Computed values

one Nb solute atom at a substitutional site 1.7 Å under the FM Ni(100) surface was studied in BEEF-vdW on rescaled rev-vdW-DF2 geometries (remark: the same calculation in rev-vdW-DF2 missed its lab check on pure metals), where its ΔE for host + Nb(s) → host with Nb replacing one Ni + Ni(s, ferromagnetic) equals -0.90 eV and its energy of the impurity at this site relative to the same kind of site 5.2 Å deep (negative means more stable here) equals -0.22 eV. Within r²SCAN+rVV10, Ru(0001), with a quarter layer of O in hcp hollows (2×2), after adsorbing 15.9 F per nm² (1.01 nm² cell) (remark: a rebuilt layer, which a real surface needn't reach; from a provisional projection) is found to have an average ICOHP of the F-Ru bonds for added F coordinated to 1 Ru of -4.74 eV and a ⟨ICOBI⟩(F–Ru), added F, CN_Ru = 1 of 0.63.